First-principles data

Compound & Case & Method & Remark & ¹⁷O quadrupolar coupling constant C_Q [MHz] \\
\hline
low-density amorphous InGaZnO$_{4}$ (5.53 g/cm³) & O atom (bonded to 2 In and 1 Ga at 1.87 to 2.01 Å), pristine structure from quench run 5 & r2SCAN with semicore states & such values missed their lab check; a learned potential made the glass & 5.26 \\